First-principles data

r2SCAN-D4//ωB97X-D3(BJ) predicts that the gas-phase ion-pair formation e⁻ + MoO2(NMe2)2 → MoO2(NMe2)⁻ + NMe2⁺ (rearranged) + e⁻ (remark: not checked against measurements) has a thermodynamic threshold (T = 0 K) of 7.94 eV.

r2SCAN-D4//ωB97X-D3(BJ) gives the gas-phase dissociative electron attachment e⁻ + MnCp(CO)2(NH3) → MnCp(CO)2⁻ + NH3 (remark: not checked against measurements; the double hybrid and the other functionals disagree) a thermodynamic threshold (T = 0 K) of -0.42 eV.

CCSD(T)//ωB97X-D3(BJ) gives the gas-phase dissociative ionization e⁻ + SnMe3(NHMe) → SnMe2(NHMe) + CH3⁺ + 2 e⁻ (remark: not checked against measurements) a thermodynamic threshold (T = 0 K) of 12.68 eV.

ωB97M-V//ωB97X-D3(BJ) gives the gas-phase dissociative ionization e⁻ + SeMe(OtBu) → SeMe + OtBu⁺ (rearranged) + 2 e⁻ (remark: not checked against measurements) a thermodynamic threshold (T = 0 K) of 8.08 eV.

ωB97M-V//ωB97X-D3(BJ) gives the gas-phase dissociative electron attachment e⁻ + MnCp(CO)2(PH3) → Mn(CO)2(PH3)⁻ + Cp (remark: not checked against measurements; the double hybrid and the other functionals disagree; spin-contaminated) a thermodynamic threshold (T = 0 K) of 3.70 eV.

r2SCAN-D4//ωB97X-D3(BJ) gives the gas-phase dissociative ionization e⁻ + Sn(OEt)4 → Sn(OEt)3 + OEt⁺ (rearranged) + 2 e⁻ (remark: not checked against measurements) a thermodynamic threshold (T = 0 K) of 9.30 eV.

PBE0-D3(BJ)//ωB97X-D3(BJ) predicts that the gas-phase dissociative ionization e⁻ + MnCp(CO)(SMe2) → Mn(CO)(SMe2) + Cp⁺ + 2 e⁻ (remark: not checked against measurements) has a thermodynamic threshold (T = 0 K) of 11.78 eV.

ωB97M-V//ωB97X-D3(BJ) gives the gas-phase ion-pair formation e⁻ + AsMe2(SiMe3) → AsMe(SiMe3)⁺ (rearranged) + CH3⁻ + e⁻ (remark: not checked against measurements) a thermodynamic threshold (T = 0 K) of 9.79 eV.

B2GP-PLYP-D3(BJ)//ωB97X-D3(BJ) predicts that the gas-phase dissociative ionization e⁻ + MnEt(CO)4 → Mn(CO)4 + C2H5⁺ + 2 e⁻ (remark: not checked against measurements; a ground state's spin is unsure; spin-contaminated) has a thermodynamic threshold (T = 0 K) of 11.32 eV.

B2GP-PLYP-D3(BJ)//ωB97X-D3(BJ) predicts that the gas-phase dissociative ionization e⁻ + Zn(SMe) → Zn + SMe⁺ (rearranged) + 2 e⁻ (remark: not checked against measurements) has a thermodynamic threshold (T = 0 K) of 8.84 eV.

CCSD(T)//ωB97X-D3(BJ) gives the gas-phase dissociative ionization e⁻ + InBr3(SMe2) → InBr3⁺ + Me2S + 2 e⁻ (remark: not checked against measurements) a thermodynamic threshold (T = 0 K) of 11.36 eV.

ωB97M-V//ωB97X-D3(BJ) predicts that the gas-phase dissociative ionization e⁻ + CoCp(CO)(OH2) → CoCp(CO) + H2O⁺ + 2 e⁻ (remark: not checked against measurements; a ground state's spin is unsure) has a thermodynamic threshold (T = 0 K) of 12.79 eV.

ωB97M-V//ωB97X-D3(BJ) gives the gas-phase ion-pair formation e⁻ + Cr(C6H6) → Cr⁻ + C6H6⁺ + e⁻ (remark: not checked against measurements) a thermodynamic threshold (T = 0 K) of 8.57 eV.

CCSD(T)//ωB97X-D3(BJ) gives the gas-phase ion-pair formation e⁻ + MoCl5(OH) → MoCl5⁺ + OH⁻ + e⁻ (remark: not checked against measurements; some of this molecule's thresholds have a large triples correction) a thermodynamic threshold (T = 0 K) of 9.42 eV.

r2SCAN-D4//ωB97X-D3(BJ) gives the gas-phase dissociative ionization e⁻ + Zr(NMe2)4 → Zr(NMe2)3 + NMe2⁺ (rearranged) + 2 e⁻ (remark: not checked against measurements) a thermodynamic threshold (T = 0 K) of 9.50 eV.

CCSD(T)//ωB97X-D3(BJ) predicts that the gas-phase dissociative ionization e⁻ + TeH(SMe) → TeH + SMe⁺ (rearranged) + 2 e⁻ (remark: not checked against measurements) has a thermodynamic threshold (T = 0 K) of 9.90 eV.

B2GP-PLYP-D3(BJ)//ωB97X-D3(BJ) predicts that the gas-phase dissociative ionization e⁻ + MnCp(CO)(OH2) → MnCp(OH2) + CO⁺ + 2 e⁻ (remark: not checked against measurements; a ground state's spin is unsure; spin-contaminated) has a thermodynamic threshold (T = 0 K) of 14.83 eV.

PBE0-D3(BJ)//ωB97X-D3(BJ) predicts that the gas-phase dissociative ionization e⁻ + Cu(acac)(thf) → Cu(thf) + acac⁺ (rearranged) + 2 e⁻ (acac: acetylacetonato, thf: tetrahydrofuran) (remark: not checked against measurements) has a thermodynamic threshold (T = 0 K) of 12.20 eV.

CCSD(T)//ωB97X-D3(BJ) predicts that the gas-phase dissociative ionization e⁻ + CuCp(OH) → Cu(OH)⁺ + Cp + 2 e⁻ (remark: not checked against measurements) has a thermodynamic threshold (T = 0 K) of 11.64 eV.

ωB97M-V//ωB97X-D3(BJ) predicts that the gas-phase dissociative ionization e⁻ + MgCp(tBu) → Mg(tBu) + Cp⁺ + 2 e⁻ (remark: not checked against measurements) has a thermodynamic threshold (T = 0 K) of 11.90 eV.

CCSD(T)//ωB97X-D3(BJ) predicts that the polar dissociation of an isolated ZrCl4(NH3) molecule to ZrCl3(NH3)⁺ and Cl⁻ by electron impact (remark: not checked against measurements) has a thermodynamic threshold (T = 0 K) of 7.48 eV.

CCSD(T)//ωB97X-D3(BJ) predicts that the gas-phase dissociative electron attachment e⁻ + AlMe3(NMe3) → AlMe3⁻ + NMe3 (remark: not checked against measurements) has a thermodynamic threshold (T = 0 K) of 1.27 eV.

r2SCAN-D4//ωB97X-D3(BJ) predicts that the gas-phase dissociative electron attachment e⁻ + VCl3(NHtBu) → VCl2(NHtBu) + Cl⁻ (remark: not checked against measurements) has a thermodynamic threshold (T = 0 K) of 0.18 eV.

PBE0-D3(BJ)//ωB97X-D3(BJ) predicts that the gas-phase dissociative electron attachment e⁻ + Mn(EtCp)(OH) → Mn(EtCp) + OH⁻ (remark: not checked against measurements) has a thermodynamic threshold (T = 0 K) of 2.48 eV.

CCSD(T)//ωB97X-D3(BJ) gives the gas-phase dissociative electron attachment e⁻ + VH(NHMe)3 → V(NHMe)3⁻ + H (remark: not checked against measurements; some of this molecule's thresholds have a large triples correction) a thermodynamic threshold (T = 0 K) of 2.23 eV.

r2SCAN-D4//ωB97X-D3(BJ) predicts that the gas-phase dissociative ionization e⁻ + PtCl2(tmeda) → PtCl(tmeda) + Cl⁺ + 2 e⁻ (tmeda: tetramethylethylenediamine) (remark: not checked against measurements) has a thermodynamic threshold (T = 0 K) of 17.11 eV.

PBE0-D3(BJ)//ωB97X-D3(BJ) predicts that the gas-phase dissociative ionization e⁻ + TiCl4(py) → TiCl4 + pyridine⁺ + 2 e⁻ (py: pyridine) (remark: not checked against measurements) has a thermodynamic threshold (T = 0 K) of 9.61 eV.

B2GP-PLYP-D3(BJ)//ωB97X-D3(BJ) gives the gas-phase dissociative electron attachment e⁻ + MgCp(CF3) → MgCp⁻ + CF3 (remark: not checked against measurements) a thermodynamic threshold (T = 0 K) of 1.99 eV.

CCSD(T)//ωB97X-D3(BJ) gives the gas-phase dissociative electron attachment e⁻ + TaF4(SMe) → TaF4 + SMe⁻ (remark: not checked against measurements) a thermodynamic threshold (T = 0 K) of 1.48 eV.

B2GP-PLYP-D3(BJ)//ωB97X-D3(BJ) gives the gas-phase dissociative ionization e⁻ + InCl2(hmds) → InCl(hmds) + Cl⁺ + 2 e⁻ (hmds: bis(trimethylsilyl)amido) (remark: not checked against measurements) a thermodynamic threshold (T = 0 K) of 16.73 eV.

B2GP-PLYP-D3(BJ)//ωB97X-D3(BJ) gives the gas-phase dissociative electron attachment e⁻ + Te(NHMe)(NEtMe) → Te(NHMe) + NEtMe⁻ (remark: not checked against measurements) a thermodynamic threshold (T = 0 K) of 1.22 eV.

B2GP-PLYP-D3(BJ)//ωB97X-D3(BJ) predicts that the gas-phase dissociative electron attachment e⁻ + FeCpEt(CO)2 → FeEt(CO)2 + Cp⁻ (remark: not checked against measurements; spin-contaminated) has a thermodynamic threshold (T = 0 K) of 1.76 eV.